| compound | symmetry | system | method | result |
|---|---|---|---|---|
| BaPt2P (116) surface | I41/amd | outermost layer half a plane of Pt, subsurface BaPtP | r2SCAN+rVV10 | outward relaxation of surface Pt atoms relative to the slab center -0.18 Å |
| MnN (manganese mononitride) | Pmmn | (101)-oriented surface, outermost layer 3 Mn, subsurface 2 N | DFT-r2SCAN | outward relaxation of surface Mn atoms relative to the slab center -0.28 Å |
| CaHfPt2 (100) surface | P4/mmm | outermost layer half a plane of Pt, subsurface CaHf | DFT-r2SCAN | outward relaxation of surface Pt atoms relative to the slab center -0.28 Å |
| BiMnGaO5 (100) surface | Pbam | outermost layer BiO2, subsurface GaO2 | r2SCAN+U | outward relaxation of surface Bi atoms relative to the slab center -0.26 Å; outward relaxation of surface O atoms relative to the slab center -0.02 Å |
| ZrMoSi (001) surface | Pnma | outermost layer Zr, subsurface Si | DFT-r2SCAN | outward relaxation of surface Zr atoms relative to the slab center -0.13 Å |
| Na | Im-3m | (100) surface, ending in Na over Na | DFT-r2SCAN | outward relaxation of surface Na atoms relative to the slab center 0.00 Å |
| ThRhSb (110) surface | F-43m | outermost layer ThRhSb, subsurface ThRhSb | r2SCAN+rVV10 | outward relaxation of surface Th atoms relative to the slab center -0.05 Å; outward relaxation of surface Rh atoms relative to the slab center -0.28 Å; outward relaxation of surface Sb atoms relative to the slab center 0.10 Å |
| MgMo2O5 | Cmcm | (100) surface, ending in MgMo2O5 over MgMo2O5 | r2SCAN+U | outward relaxation of surface Mg atoms relative to the slab center -0.18 Å; outward relaxation of surface Mo atoms relative to the slab center -0.04 Å |
| Zn2Ti3O8 | P4332 | (110) surface, ending in half a plane of Ti2O4 over 2 O | DFT-r2SCAN | outward relaxation of surface O atoms relative to the slab center -0.14 Å; outward relaxation of surface Ti atoms relative to the slab center -1.16 Å |
| Ca2Zr7O16 | R-3 | (0001) surface, ending in 3 O over 3 Zr | DFT-r2SCAN | outward relaxation of surface O atoms relative to the slab center -0.01 Å |
| Fe2Pd3Au (101) surface | P4/mmm | outermost layer FePd, subsurface PdAu | DFT-r2SCAN | outward relaxation of surface Pd atoms relative to the slab center -0.15 Å; outward relaxation of surface Fe atoms relative to the slab center -0.28 Å |
| CaAuIn | Pnma | (210) surface, ending in Au over Ca | DFT-r2SCAN | outward relaxation of surface Au atoms relative to the slab center -0.39 Å |
| La2RhBi4 (100) surface | P-4m2 | outermost layer half a plane of LaBi2, subsurface LaRhBi2 | r2SCAN+rVV10 | outward relaxation of surface La atoms relative to the slab center -0.31 Å |
| ZnMn2Se4 (111) surface | Fd-3m | outermost layer half a plane of Mn, subsurface Zn | DFT-r2SCAN | outward relaxation of surface Mn atoms relative to the slab center -0.34 Å |
| RhIr5B4 | C2/m | (001) surface, ending in half a plane of Ir over Ir and B | DFT-r2SCAN | outward relaxation of surface Ir atoms relative to the slab center -0.35 Å |
| C10H8N14Zn (1-10) surface | P-1 | outermost layer N, subsurface half a plane of H, N (out of CN), CH (out of ZnC2H2N3), N, 2 C (out of C2N), N, N (out of C2N), C, H, ZnCHN3 (out of ZnC2H2N3), H, N, C (out of CN), half a plane of H, HN4, C, C and CH | r2SCAN+rVV10 | outward relaxation of surface N atoms relative to the slab center 0.23 Å |
| ZrCoIrIn (110) surface | F-43m | outermost layer ZrCoIrIn, subsurface ZrCoIrIn | DFT-r2SCAN | outward relaxation of surface Co atoms relative to the slab center -0.16 Å; outward relaxation of surface Zr atoms relative to the slab center -0.04 Å; outward relaxation of surface Ir atoms relative to the slab center -0.15 Å; outward relaxation of surface In atoms relative to the slab center 0.23 Å |
| SmCo2In (100) surface | Pmma | outermost layer half a plane of Co, subsurface SmCoIn | DFT-r2SCAN | outward relaxation of surface Co atoms relative to the slab center -0.26 Å |
| Bi2TiO5 (001) surface | Pnma | outermost layer Bi, subsurface O and O | DFT-r2SCAN | outward relaxation of surface Bi atoms relative to the slab center -0.24 Å |
| C10H12CdN4O4 (010) surface | P-1 | outermost layer H, subsurface C, 2 H and C | r2SCAN+rVV10 | outward relaxation of surface H atoms relative to the slab center 0.08 Å |
| ordered W0.25Mo0.75 (111) surface | Fm-3m | outermost layer half a plane of Mo, subsurface Mo and W | DFT-r2SCAN | outward relaxation of surface Mo atoms relative to the slab center -0.33 Å |
| BaMg2Sb2 (10-10) surface | P-3m1 | outermost layer half a plane of Ba, subsurface MgSb | r2SCAN+rVV10 | outward relaxation of surface Ba atoms relative to the slab center -0.15 Å |
| GdMoO4 (110) surface | I41/amd | outermost layer 2 O, subsurface GdMo | r2SCAN+U | outward relaxation of surface O atoms relative to the slab center 0.11 Å |
| Ca2CuO3 | Immm | (101) surface, ending in Ca over O | DFT-r2SCAN | outward relaxation of surface Ca atoms relative to the slab center -0.25 Å |
| TiBi2 | Fddd | (010) surface, ending in Bi over Ti2Bi2 | DFT-r2SCAN | outward relaxation of surface Bi atoms relative to the slab center 0.02 Å |
| Sr2SiS4 (001) surface | P21/m | outermost layer Sr, subsurface S | DFT-r2SCAN | outward relaxation of surface Sr atoms relative to the slab center -0.41 Å |
| CrRh2Se4 (20-1) surface | C2/m | outermost layer Se, subsurface Rh, Se and Cr | DFT-r2SCAN | outward relaxation of surface Se atoms relative to the slab center -0.02 Å |
| B2 TiRh | Pm-3m | (110) surface, ending in TiRh over TiRh | DFT-r2SCAN | outward relaxation of surface Rh atoms relative to the slab center -0.21 Å; outward relaxation of surface Ti atoms relative to the slab center 0.07 Å |
| Sr9Cu2Zn4O14 | C2/m | (100) surface, ending in O over SrO2 | DFT-r2SCAN | outward relaxation of surface O atoms relative to the slab center 0.02 Å |
| BaNbF7 (001) surface | P21/m | outermost layer F, subsurface F | DFT-r2SCAN | outward relaxation of surface F atoms relative to the slab center -0.17 Å |
| Zr2Al3 | Fdd2 | (010) surface, ending in half a plane of Al over Zr | DFT-r2SCAN | outward relaxation of surface Al atoms relative to the slab center -0.02 Å |
| Rb2C2O4 (rubidium oxalate) | Pbam | (010)-oriented surface, outermost layer RbO, subsurface C | DFT-r2SCAN | outward relaxation of surface Rb atoms relative to the slab center -0.12 Å; outward relaxation of surface O atoms relative to the slab center -0.01 Å |